First-principles data

Task: estimate the transition-state theory on r²SCAN+rVV10 result for the reaction [C4H12NSi]* + Mo(CO)6 → [C4H12NSi]Mo(CO)5* + CO at a full inhibitor layer of bis(dimethylamino)dimethylsilane (bound by SiMe2(NMe2)2 + H* → SiC4H12N* + C2H7N; 2.1 per nm²) on amorphous SiO$_2$ surface bearing 4.1 OH groups per nm² (1.45 nm² periodic slab, gas held at 10 Pa) (remark: not checked against measurements; one patch of a glass that a learned potential made; the slab has a lower form; with estimated vibrations).
Answer: log10 of the pre-exponential factor for the reaction from the adsorbed state in s⁻¹ at 250 °C 12.5 and lg(k/s⁻¹) for the reaction starting from the adsorbed state, 250 °C -2.8

Q: What does HSE06 give for substitutional molybdenum on the hafnium site in monoclinic hafnia (charge -3, spin 1/2, about C1 symmetry, nucleus: O with 3 Hf at 2.08 to 2.14 Å, 2.77 Å from the atom with the most spin) (remark: this charge is never the stable one)?
A: The Fermi contact hyperfine coupling a$_{iso}$ of ¹⁷O is -18.6 MHz, the anisotropic ¹⁷O hyperfine coupling constant b (A∥ = a + 2b) is -3.10 MHz, the ¹⁷O nuclear quadrupole coupling e²Qq/h is 1.59 MHz, the asymmetry parameter of the electric-field-gradient (EFG) tensor is 0.43, the atomic spin population (Voronoi partitioning) is 0.027 electrons and the s-projected spin magnetization within the atom's PAW sphere is 0.002 electrons.

Q: What does PBEsol ΔSCF on r²SCAN+rVV10 geometries give for a Si atom (in F3Si; bonded to 3 F, and to O of the surface) of reacted SiF4 (split into F3Si (on O and Zr) and F (on Zr)) on bare monoclinic ZrO2(-111) (coverage 0.75 per nm²) (remark: its lab check passed, but had no case like this; other products may be lower)?
A: The binding energy E$_b$ of the silicon 2p3/2 level with respect to the vacuum level of the surface without adsorbates (calibrated to one measured line) is 109.16 eV.

Task: estimate the r²SCAN on HSE06 geometries result for substitutional germanium on the nitrogen site in β-silicon nitride (charge +2, spin 1/2, on the N site with 3 Si at a mean 1.73 Å, about C1 symmetry, nucleus: N with 3 Si at 1.68 to 1.75 Å, 3.24 Å from the atom with the most spin) (remark: this charge is never the stable one).
Answer: e²Qq/h (¹⁴N) -1.90 MHz and atomic spin population (Voronoi partitioning) 0.044 electrons

Task: estimate the rev-vdW-DF2 result for fluorine interstitial in the subsurface region of Ru(0001) (F coverage 10.5 atoms/nm² (6 per cell), most weakly bound atom at its most stable site 2.15–4.3 Å below the surface, the rest staying adsorbed).
Answer: vibrational wavenumber of F in the frozen host (lowest of its three modes) 447 cm-1, ν$_{mid}$(F) (middle of 3 modes, fixed host) 450 cm-1 and F vibrational frequency (highest of three modes, frozen lattice) 581 cm-1

Q: What does HSE06 (relaxed in HSE06) give for interstitial hydrogen in low-density amorphous InGaZnO$_4$ (4.75 g/cm³) (sample #1, 168 atoms) (remark: a learned potential made the glass; not checked against measurements; the RPA puts such levels lower in energy)?
A: The (+1/-1) transition level below the conduction band minimum (most stable site for each charge state, hydride only for charge -1) is -0.39 eV and the energy separation E$_C$ − E$_T$ for the +1/-1 transition between the lowest-energy sites of the two charge states is -0.12 eV.

Task: estimate the r²SCAN+rVV10 result for wurtzite-type AlN with zinc substituted on 16.7% and hafnium on 16.7% of the cation sites (zero stress, one Al$_{32}$Zn$_8$Hf$_8$N$_{48}$ special quasirandom structure (SQS)).
Answer: κ$_⊥$ (static, perpendicular to c, fixed strain) 9.48 and static dielectric constant parallel to c at constant strain, ε$_∥$^S 12.92

Task: estimate the ωB97M-V/SMD//B3LYP-D4 result for aqueous-phase oxidation of GeH$_3$-H at the Ge-H bond by the HO$_2$⁻ anion (extra explicit H2O: 3, etchant: 1 mol/L, mechanism: one-step oxidation) (remark: this method missed its lab check; the change with temperature is unreliable; probably too high, as this functional overestimates saddles with a long O-O bond; ωB97M-V's barriers for Ge and SiGe are far above those from measured etch rates).
Answer: Gibbs free energy barrier at 80 °C (largest rise from the reactants or any preceding minimum) 146.5 kJ/mol and base-10 logarithm of the per-bond Eyring rate in s⁻¹ at 80 °C and an etchant concentration of 1 mol L⁻¹ -8.8

Q: What does rev-vdW-DF2 give for atomic N adsorbed on Co/Si-terminated CoSi(100) precovered with 9.4 SiCl per nm² (surface cell area 1.17 nm²) (remark: this method missed its lab check on clean surfaces)?
A: The formation energy referenced to gas-phase NH$_3$ and H$_2$ is 1.46 eV and the shift in adsorption energy vs. the clean surface (positive if weaker) is 0.67 eV.

Task: estimate the PBE0-D3(BJ)//ωB97X-D3(BJ) result for the H-loss channel forming TaHF$_2$⁻ in DEA to gaseous TaH$_2$F$_2$ (remark: not checked against measurements).
Answer: thermochemical threshold E$_{th}$(0 K) 2.19 eV

Q: What does ωB97M-V//ωB97X-D3(BJ) give for MoCl$_5$ + Al(CH$_3$)$_3$ → Mo(CH$_3$)Cl$_4$ + Al(CH$_3$)$_2$Cl (gas-phase ligand exchange) (remark: not checked against measurements)?
A: The 298 K reaction enthalpy is -99.8 kJ/mol, the free enthalpy of reaction Δ$_r$G at 100 °C and 1 bar is -103.2 kJ/mol, the free enthalpy of reaction Δ$_r$G at 200 °C and 1 bar is -104.3 kJ/mol, the free enthalpy of reaction Δ$_r$G at 300 °C and 1 bar is -105.4 kJ/mol and the free enthalpy of reaction Δ$_r$G at 400 °C and 1 bar is -106.5 kJ/mol.

Q: What does r2SCAN give for Ge_B at the (111) CTB in BN (boron nitride) (space group F-43m) (rotational twin, defect charge q = +1)?
A: The Bader charge on Ge at the site closest to the fault plane is 2.19 e, the nearest-neighbour distance of Ge at the site closest to the fault plane is 1.759 Å, the Q$_{Bader}$(Ge), far from the fault is 2.20 e and the nearest-neighbor distance of Ge far from the fault is 1.756 Å.

Task: estimate the HSE06 result for the germanium–vacancy pair in diamond cubic silicon (charge -1, spin 3/2, about C3v symmetry, nucleus: Si with 4 Si at 2.36 to 2.37 Å, 6.54 Å from the atom with the most spin, mean of 3 alike) (remark: the ground state is unsure; the isotropic part lacks core polarization).
Answer: weakest principal silicon-29 hyperfine coupling -5.32 MHz, median-magnitude eigenvalue of A(²⁹Si) -5.49 MHz and largest-magnitude principal value of the ²⁹Si hyperfine tensor -9.16 MHz

Q: What does optB88-vdW//rev-vdW-DF2 give for adsorbed SiBrN(CH$_3$)$_2$ on the Mo–Si-terminated t-MoSi$_2$(110) surface (t = tetragonal) (remark: the same calculation in rev-vdW-DF2 missed its lab check)?
A: The E$_f$ vs. CH$_4$(g), NH$_3$(g), SiH$_4$(g), HBr(g) and H$_2$(g) is -0.96 eV.

Q: What does r²SCAN+rVV10 give for pseudomorphic Pt on Nb(100) (2 monolayers)?
A: The E$_{vac}$ − E$_F$ is 5.05 eV, the d$_{min}$(first layer–Nb_sub) is 2.63 Å, the average Bader charge of the first-layer atoms is -0.84 e, the size of the outermost atomic layer's Hirshfeld spin moment, per atom is 0.00 μ_B and the surface-layer d-band centre with respect to the Fermi level is -1.87 eV.

Q: What does HSE06 + Boltzmann transport with a constant mean free path give for V$_2$CAs MAX phase (r2SCAN-relaxed structure) (remark: the same calculation in r2SCAN missed its lab check)?
A: The apparent carrier concentration from the magnitude of the mean Hall coefficient at 295 K is 4.68 ×10²² cm⁻³ and the Hall mobility per nanometre of carrier mean free path (T = 295 K) is 1.07 cm2/V·s.

Task: estimate the ωB97M-V//ωB97X-D3(BJ) result for gaseous SiMe(OMe)3 (name: trimethoxy(methyl)silane).
Answer: positive-ion energy change on relaxing from the neutral's geometry -0.72 eV

Q: What does RPBE//r²SCAN+rVV10 give for the etch step HCl(g) → Cl (on 1 Ti) + H (on 1 O) (HCl splitting its H-Cl bond, starting over Ti and O) on pristine anatase TiO$_2$(101) (1.16 nm² surface cell) (remark: not checked against measurements)?
A: The ΔE‡ relative to the adsorbed state is 0.07 eV, the transition state energy with respect to the separated reactants is 0.05 eV and the E$_b$,rev is 0.46 eV.

Q: What does rev-vdW-DF2 give for adsorbed IrO(Me-amd) on iridium (111) (Me-amd: N,N'-dimethylacetamidinate)?
A: The shortest bond between an Ir atom of the adsorbate and an Ir atom of the surface is 2.48 Å, the shortest adsorbate-to-substrate N–Ir bond distance is 2.07 Å, the adsorbate Ir–N bond length is 2.06 Å, the maximum C-N bond length within the adsorbate is 1.49 Å, the carbon–carbon bond length in the adsorbate is 1.51 Å and the adsorbate Ir–O bond length is 1.73 Å.

Q: What does ωB97M-V//ωB97X-D3(BJ) give for the gas-phase dissociative ionization e⁻ + Sn(NHMe)(NEtMe) → Sn(NEtMe)⁺ + NHMe + 2 e⁻ (remark: not checked against measurements)?
A: The thermochemical threshold E$_{th}$(0 K) is 8.99 eV.

Q: What does a collision-limit estimate on r²SCAN-D4//PBE0-D3(BJ) give for the gas-phase reaction Co(CO)2(NO)(SMe2) → Co(CO)(NO)(SMe2) + CO (remark: not checked against measurements; the functionals disagree widely; the program warned about an electronic state)?
A: The upper limit of log10 k∞ (k∞ in s⁻¹) at 200 °C is -1.5, the upper limit of log10 k∞ (k∞ in s⁻¹) at 300 °C is 1.9 and the upper limit of log10 k∞ (k∞ in s⁻¹) at 400 °C is 4.3.

Q: What does rev-vdW-DF2 give for AlH$_3$Cl* → AlH$_3$* + Cl* on the Al-terminated Al$_3$Ti(110) surface (remark: this method missed its lab check)?
A: The energy barrier for the surface reaction from the adsorbed initial state is 0.35 eV.

Task: estimate the r2SCAN result for an O atom (bonded to 1 Ga and 3 Zn; 3.80 Å from the defect) (the lower in coupling of 2 such) at interstitial H (charge +1; as a hydroxyl; nearest metals Ga at 2.4 Å, Zn at 2.5 Å, Zn at 2.5 Å, Zn at 2.6 Å and Zn at 2.8 Å) in amorphous Ga-Zn oxide (Ga:Zn = 1:2) (remark: such values missed their lab check; a learned potential made the glass; includes a lasting rearrangement of the glass).
Answer: NQCC C_Q for ¹⁷O -2.33 MHz and EFG tensor asymmetry 0.61

Task: estimate the rev-vdW-DF2//r²SCAN+rVV10 result for MoF6 adsorbed on a full inhibitor layer of acetylacetone (enol) (bound by Hacac → C5H7O2* + ½ H2; 3.4 per nm²), less one molecule per cell, on bare TiN(100) (1.78 nm² cell) (remark: not checked against measurements).
Answer: molecular adsorption energy (negative if bound) -3.21 eV